DFT results

Task: estimate the r²SCAN result for a free-standing (110) slab, 2.99 nm thick, of TiN (titanium nitride) in Fm-3m, No. 225 (20 atomic layers).
Answer: optimized spacing between layers 1 and 2, counted from the top surface 1.336 Å, optimized spacing between layers 2 and 3, counted from the top surface 1.558 Å and optimized spacing between layers 3 and 4, counted from the top surface 1.513 Å

Task: estimate the r²SCAN result for a free-standing 1.1 nm thick (111) film of Rh in Fm-3m (5 atomic layers, with 8 Cl atoms/nm² adsorbed in an ordered layer on the top face).
Answer: optimized spacing between layers 1 and 2, counted from the top surface 2.166 Å, optimized spacing between layers 2 and 3, counted from the top surface 2.211 Å and optimized spacing between layers 3 and 4, counted from the top surface 2.180 Å

Q: What does r²SCAN give for a free-standing (110) slab, 1.05 nm thick, of intermetallic RuAl in Pm-3m, No. 221 (5 atomic layers, with 7.9 N atoms/nm² adsorbed in an ordered layer on the top face) (remark: magnetic here, unlike the bulk, perhaps spuriously)?
A: The optimized spacing between layers 1 and 2, counted from the top surface is 2.163 Å, the optimized spacing between layers 2 and 3, counted from the top surface is 2.099 Å and the optimized spacing between layers 3 and 4, counted from the top surface is 2.105 Å.

Task: estimate the r²SCAN result for a free-standing (110) slab, 4.05 nm thick, of Cu in Fm-3m, No. 225 (32 atomic layers).
Answer: optimized spacing between layers 1 and 2, counted from the top surface 1.140 Å, optimized spacing between layers 2 and 3, counted from the top surface 1.317 Å and optimized spacing between layers 3 and 4, counted from the top surface 1.254 Å

Task: estimate the r²SCAN result for a free-standing (10-10) slab, 1.12 nm thick, of MoP (molybdenum phosphide) in P-6m2, No. 187 (8 atomic layers, unlike faces with the top one P-terminated, with 9.7 N atoms/nm² adsorbed in an ordered layer on the top face) (remark: the adsorbed layer is unstable against desorbing as molecules).
Answer: optimized spacing between layers 1 and 2, counted from the top surface 1.034 Å, optimized spacing between layers 2 and 3, counted from the top surface 1.852 Å and optimized spacing between layers 3 and 4, counted from the top surface 0.925 Å

Task: estimate the r²SCAN result for a free-standing 2.99 nm thick (0001) film of Ru in P63/mmc (14 atomic layers).
Answer: optimized spacing between layers 1 and 2, counted from the top surface 2.047 Å, optimized spacing between layers 2 and 3, counted from the top surface 2.137 Å and optimized spacing between layers 3 and 4, counted from the top surface 2.142 Å

Task: estimate the r²SCAN result for a free-standing 0.91 nm thick (111) film of Mo in Im-3m (10 atomic layers).
Answer: optimized spacing between layers 1 and 2, counted from the top surface 0.711 Å, optimized spacing between layers 2 and 3, counted from the top surface 0.710 Å and optimized spacing between layers 3 and 4, counted from the top surface 1.039 Å

Q: What does r²SCAN give for a free-standing (111) slab, 1.89 nm thick, of intermetallic Al3Sc in Pm-3m, No. 221 (8 atomic layers, with 3.5 F atoms/nm² adsorbed in an ordered layer on the top face)?
A: The optimized spacing between layers 1 and 2, counted from the top surface is 2.388 Å, the optimized spacing between layers 2 and 3, counted from the top surface is 2.379 Å and the optimized spacing between layers 3 and 4, counted from the top surface is 2.365 Å.